orthorhombic ZnCdMg₆O₈ in Cmmm
functional: mBEEF
theoretical largest energy gap near the Fermi level: 2.599 eV
theoretical gap between the highest occupied and lowest unoccupied levels: 2.599 eV

hexagonal GaYO₃ in P6₃cm, Cd dopant on an Y site (CdY) (site 1 of 2), on 1 of 6 sublattice sites
functional: DD-PBE0
theoretical largest energy gap near the Fermi level: 3.780 eV
cell spin magnetic moment: 1 μB
highest spin moment of any atom: 0.138 μB

monoclinic In₂B₃N₅ in Cm
functional: HSE06 hybrid DFT
theoretical largest energy gap near the Fermi level: 1.337 eV
theoretical gap between the highest occupied and lowest unoccupied levels: 1.337 eV

cubic LuRa₂SbO₆ in Fm3̄m, Ac dopant on a Ra site (AcRa), on 1 of 8 sublattice sites
functional: HSE06 hybrid DFT
theoretical largest energy gap near the Fermi level: 4.719 eV
theoretical gap between the highest occupied and lowest unoccupied levels: 0.000 eV

zinc-blende BeSe in F4̄3m, I dopant on a Se site (ISe), on 1 of 27 sublattice sites
functional: DFT-LDA
theoretical largest energy gap near the Fermi level: 2.494 eV
theoretical gap between the highest occupied and lowest unoccupied levels: 0.000 eV
observed: undoped BeSe (adamantine, F-43m): band gap 4.3 eV (300 K)

monoclinic Al₃In₂As₅ in Cm, neutral In antisite on the Al site (InAl) (site 3 of 3), calculated in a cell of 30 atoms
functional: BEEF-vdW
theoretical largest energy gap near the Fermi level: 0.905 eV
theoretical gap between the highest occupied and lowest unoccupied levels: 0.905 eV

K3NaP2O6F2 in P-3m1
functional: HSE06 hybrid DFT
theoretical largest energy gap near the Fermi level: 6.520 eV
theoretical gap between the highest occupied and lowest unoccupied levels: 6.520 eV

La4Cu4O4SSe3 in P4mm, neutral O vacancy, 32-atom cell
functional: evGW@r2SCAN
remark: doubtful
theoretical largest energy gap near the Fermi level: 2.210 eV